Calculations on Sc4TaN5 (I4/m) with r²SCAN, intrinsic part, bands filled at 300 K yield a spin Hall conductivity (r2SCAN) of -41 ħ/e S/cm and a r²SCAN intrinsic SHC for a spin current polarized along its flow direction of 47 ħ/e S/cm. With r²SCAN, intrinsic part, bands filled at 300 K, we obtain for Ta3N (P6322) a spin Hall conductivity (r2SCAN) of -749 ħ/e S/cm.